Simulation summary

According to r2SCAN+rVV10, a C atom (bonded to 3 H and C, and to Ru of the surface) of intact adsorbed Ru(acac)3 on bare Ru(0001) slab (surface coverage 0.63 nm⁻²) (remark: partly dissociated, with a bond stretched by over 18%) has a shortest C–H bond length of 1.09 Å, a maximum bond distance r_max(C–H) of 1.20 Å, a bonded C–C distance of 1.49 Å, a C–Ru bond length to the surface of 2.43 Å and a vertical offset Δz from the highest non-H atom of the pre-adsorption surface of 2.5 Å.